Computed values

Calculations on the cesium copper nickel fluoride Cs₂CuNi₃F₁₂ (space group R3̄m) with r²SCAN+U yield a net moment of 0.17 μB/atom.
With r²SCAN+U, we obtain for VKHBP₂O₉ (space group P1̄) a net moment of 0.13 μB/atom.